DFT results

compound	case	functional	remark	result
O₂/a-HfO₂ (6.7 F nm⁻²)	coverage 0.84 per nm², intact	r²SCAN+rVV10	one small patch, and a learned potential made the glass; the surface is metastable, as it has a lower form	E_def,surf 0.01 eV; ΔE_def of the adsorbate 0.00 eV; adsorbate-surface interaction energy E_int at the adsorbed geometry -0.31 eV; nonlocal vdW term of the adsorption energy -0.15 eV; change in vibrational zero-point energy (ZPE) due to adsorption 0.02 eV; top harmonic vibrational wavenumber of the adsorbate 1616 cm^-1
acetone adsorbed on α-cristobalite SiO2(101) with 4.9 single silanols per nm²	coverage 0.61 per nm², intact	r²SCAN+rVV10	-	E_def,surf 0.29 eV; ΔE_def of the adsorbate 0.03 eV; adsorbate-surface interaction energy E_int at the adsorbed geometry -1.17 eV; nonlocal vdW term of the adsorption energy -0.22 eV
COS adsorbed on bare α-Al2O3(0001)	coverage 0.73 per nm², intact	r²SCAN+rVV10	-	E_def,surf 2.36 eV; ΔE_def of the adsorbate 2.34 eV; adsorbate-surface interaction energy E_int at the adsorbed geometry -6.20 eV; nonlocal vdW term of the adsorption energy -0.24 eV; change in vibrational zero-point energy (ZPE) due to adsorption 0.08 eV; top harmonic vibrational wavenumber of the adsorbate 1575 cm^-1
PCl₃ adsorbate on a bare silicon (100) substrate, p(2×2) buckled-dimer surface	coverage 0.85 per nm², intact	r²SCAN+rVV10	at best metastable, as a reacted form is lower in r2SCAN+rVV10	E_def,surf 0.13 eV; ΔE_def of the adsorbate 0.11 eV; adsorbate-surface interaction energy E_int at the adsorbed geometry -1.34 eV; nonlocal vdW term of the adsorption energy -0.32 eV; change in vibrational zero-point energy (ZPE) due to adsorption 0.03 eV; top harmonic vibrational wavenumber of the adsorbate 529 cm^-1
H2S adsorbed on fluorinated anatase TiO2(001), with 4.7 terminal F per nm²	coverage 0.78 per nm², intact	r²SCAN+rVV10	the real surface's reconstruction is left out	E_def,surf 0.61 eV; ΔE_def of the adsorbate 0.00 eV; adsorbate-surface interaction energy E_int at the adsorbed geometry -1.27 eV; nonlocal vdW term of the adsorption energy -0.21 eV; change in vibrational zero-point energy (ZPE) due to adsorption 0.09 eV; top harmonic vibrational wavenumber of the adsorbate 2614 cm^-1
C2H6 adsorbed on bare TiN(100)	coverage 0.86 per nm², intact	r²SCAN+rVV10	-	E_def,surf 0.00 eV; ΔE_def of the adsorbate 0.01 eV; adsorbate-surface interaction energy E_int at the adsorbed geometry -0.34 eV; nonlocal vdW term of the adsorption energy -0.21 eV